Calculated properties

Crystal	Symmetry	Case	Theory	Remark	Result
monoclinic Ga2O3	-	(Zr_Ga–Be_Ga) defect complex, charge 0, on the Ga site with 4 O at 1.84 to 1.87 Å and the Ga site with 6 O at 1.94 to 2.08 Å, atom: Zr with 6 O at 1.97 to 2.30 Å, part of the defect	HSE06 ΔSCF on r2SCAN geometries	such values missed their lab check, which had only other elements	Zr 3d core-level shift with respect to Zr_Ga in the +1 charge state -0.53 eV
amorphous Al2O3 capped with amorphous ZrO2	-	Zr atom (bonded to 6 O at 2.01 to 2.15 Å; 2.2 Å from the defect's centre; 4.7 Å into the amorphous ZrO2 from the other interface) at an O vacancy (charge +2; 5.5 Å into the amorphous ZrO2 from the interface) in a stack	HSE06 ΔSCF	atoms' shifts narrowly missed their lab check; one small model of the interface; includes a wider rearrangement of the stack	defect-induced shift in the Zr 3d binding energy of the same atom 0.18 eV
amorphous SiO2 capped with amorphous Hf0.5Zr0.5O2	-	Zr atom (bonded to 6 O at 2.03 to 2.49 Å; 3.9 Å from the defect's centre; 6.0 Å into the amorphous Hf0.5Zr0.5O2 from the interface) at interstitial H (charge +2; spin moment 1 μB; 5.0 Å into the amorphous Hf0.5Zr0.5O2 from the interface) in a stack	r2SCAN ΔSCF on HSE06 geometries	atoms' shifts narrowly missed their lab check; one small model of the interface; the mean of any spin-split line	Zr 3d core-level shift with respect to the mean binding energy in the interior of a-Hf0.5Zr0.5O2 without the defect 0.48 eV
W(001)/o-Hf0.5Zr0.5O2/W(001) capacitor with an excess of 6.0 O/nm²	-	Zr atom (bonded to 6 O at 2.03 to 2.25 Å and 1 F at 2.09 Å; bonded to the added F; 3.2 Å into the orthorhombic Hf0.5Zr0.5O2 from the electrode's outer plane that the polarization points towards) at interstitial F (2.5 Å into the orthorhombic Hf0.5Zr0.5O2 from the electrode's outer plane that the polarization points towards) in a stack	PBEsol ΔSCF on r2SCAN geometries	atoms' shifts narrowly missed their lab check; one small model of the interface; the stack has a lower, rebuilt form; includes a wider rearrangement of the stack; without the defect, a final state screened by an electron from the metal, up to 1 eV under the poorly screened one; a final state screened by an electron from the metal, up to 1 eV under the poorly screened one	defect-induced shift in the Zr 3d binding energy of the same atom 0.17 eV; contribution of initial-state effects to the zirconium 3d XPS shift compared with the same atom without the defect 0.09 eV; final-state (screening) contribution to the Zr 3d binding energy shift relative to the same atom in the defect-free structure 0.08 eV
monoclinic ZrO2	P21/c	Au on Zr's site, charge -3, atom: Zr with 7 O at 1.97 to 2.39 Å and 1 Au at 2.84 Å, 2.8 Å from the defect	HSE06 ΔSCF on r2SCAN geometries	such values missed their lab check, which had only other elements	Zr 3d core-level shift relative to the perfect crystal -0.68 eV